Simulation summary

tetragonal Sr4LaSe5 (I4/mmm, #139) by r²SCAN+rVV10 -> elastic constant (C11) 93.8 GPa, elastic constant (C12) 49.5 GPa, elastic constant (C13) 15.0 GPa, elastic constant (C33) 122 GPa, elastic constant (C44) 22.8 GPa, elastic constant (C66) 56.8 GPa
La2NICl2 (C2/m) by r²SCAN+rVV10 -> energy above hull 55 meV/atom, cohesive energy 5.22 eV/atom, density 4.87 g/cm³, formation energy with spin-orbit coupling -2.328 eV/atom
cubic Sr2InTaO6 (Fm-3m, #225) by r2SCAN -> field gradient Vzz (Sr) 0.00 ×10²¹ V/m², field gradient Vzz (In) 0.00 ×10²¹ V/m², field gradient Vzz (Ta) 0.00 ×10²¹ V/m², field gradient Vzz (O) 2.36 ×10²¹ V/m², field gradient's asymmetry (O) 0.00, quadrupole coupling size (O) 1.46 MHz
orthorhombic Mg14MnZn (Amm2, #38) by r2SCAN -> site moments (Mn) 4.24 μB, site moments (Zn) -0.03 μB
rhombohedral Ta2W4Mo (R-3m, #166) by r2SCAN -> mean Bader basin volume (Ta) 14.6 Å³, mean Bader basin volume (W) 17.2 Å³, mean Bader basin volume (Mo) 16.5 Å³
tetragonal YMn2P2 (I4/mmm, #139) by r2SCAN -> largest spin moment within a sphere 2.89 μB
tetragonal Sr2Mg3AgSn4 (P-4m2, #115) by r2SCAN -> interband ε2 (3 eV) 19, interband ε2 (5 eV) 4.7
tetragonal Ag2CuSbTe4 (I-42m, #121) by r²SCAN+rVV10 -> electrons per atom (filled shells, Ag 4d) 9.9, band centre from the Fermi level (filled shells, Ag 4d) -4.31 eV, electrons per atom (filled shells, Cu 3d) 9.8, band centre from the Fermi level (filled shells, Cu 3d) -2.62 eV, electrons per atom (filled shells, Sb 5s) 1.7, band centre from the Fermi level (filled shells, Sb 5s) -10.27 eV
tetragonal CaCoRhSi2 (I-4m2, #119) by r2SCAN -> mean Bader basin volume (Ca) 12.5 Å³, mean Bader basin volume (Co) 14.3 Å³, mean Bader basin volume (Rh) 20.4 Å³, mean Bader basin volume (Si) 15.7 Å³
monoclinic Ca2RhGa (P21/m, #11) by r2SCAN -> volume 24.5 Å³ per atom
CsUWO6 (Imma) by r²SCAN+U shifted to the HSE06 gap -> refractive index at 589 nm (along a) 2.12, refractive index at 589 nm (along b) 2.16, refractive index at 589 nm (along c) 2.14
tetragonal RaMn2As2 (I4/mmm, #139) by r²SCAN+rVV10 -> electrons per atom (filled shells, Mn 3d) 5.5, band centre from the valence band top (filled shells, Mn 3d) -3.05 eV, electrons per atom (filled shells, As 4s) 1.8, band centre from the valence band top (filled shells, As 4s) -10.72 eV, electrons per atom (filled shells, As 4p) 4.6, band centre from the valence band top (filled shells, As 4p) -2.67 eV
tetragonal Sc4Rh3Al16 (P4/mmm, #123) by r2SCAN -> nearest neighbours (Rh–Al) 2.38 Å, nearest neighbours (Al–Al) 2.61 Å, nearest neighbours (Sc–Al) 2.95 Å
schafarzikite-type zinc antimonite by r2SCAN -> elastic constant (C11) 60.3 GPa, elastic constant (C12) 50.5 GPa, elastic constant (C13) 35.9 GPa, elastic constant (C33) 132 GPa, elastic constant (C44) 19.6 GPa, elastic constant (C66) 31.2 GPa
monoclinic BiFe2Cl8 (C2/m, #12) by r²SCAN+U+rVV10 shifted to the HSE06 gap -> electronic permittivity 21.4, refractive index at 589 nm 1.94, birefringence at long wavelengths 5.459, birefringence at 589 nm 0.204, onset of direct absorption at 1 per μm 0.22 eV, computed onset above band gap 0.02 eV
hexagonal Pd2CuZn3Ga3 (P-62m, #189) by r2SCAN -> absorption of a small sphere in water (400 to 700 nm) 12 μm²/μm³, absorption of a small sphere in water (700 to 1350 nm) 3.7 μm²/μm³